PBEsol + dilute-defect thermodynamics predicts that an Al vacancy defect in Al4Ca (No. 139) (mult. 4, site sym. 4mm) (remark: the same calculation in r2SCAN missed its lab check on diffusion in compounds) has an effective formation energy at 300 °C in the stoichiometric crystal of 0.58 eV, an apparent defect formation energy at 300 °C, 0.2 at.% excess Al of 0.68 eV and an apparent defect formation energy at 300 °C, 0.2 at.% excess Ca of 0.07 eV.
GGA-PBEsol predicts that a substitutional Ir impurity in hcp Ti (remark: this method missed its lab check) has a lowest eigenvalue of the elastic dipole tensor (positive for lattice expansion) of -8.3 eV, an intermediate eigenvalue of the elastic dipole tensor (positive for lattice expansion) of -4.0 eV and a highest principal component of the elastic dipole tensor, P_max (positive for expansion of the host) of 1.9 eV.